Calculated properties

[PBEsol+DMFT] diniobium nitride (Nb2N) (#141): largest screened d-shell local moment in the paramagnetic phase = 0.080 μ_B, largest instantaneous d-shell moment m_inst = 1.667 μ_B, quasiparticle mass renormalisation = 1.102
[PBEsol+DMFT] HfSi4TiW2 (#47): largest screened d-shell local moment in the paramagnetic phase = 0.093 μ_B, largest instantaneous d-shell moment m_inst = 1.590 μ_B, quasiparticle mass renormalisation = 1.022
[PBEsol+DMFT] ClI3Mo (#186), cell parameters taken from HfClI3: largest screened d-shell local moment in the paramagnetic phase = 1.821 μ_B, largest instantaneous d-shell moment m_inst = 2.294 μ_B
[PBEsol+DMFT] MoSi2V5 (#115): largest screened d-shell local moment in the paramagnetic phase = 0.254 μ_B, largest instantaneous d-shell moment m_inst = 1.861 μ_B, quasiparticle mass renormalisation = 1.258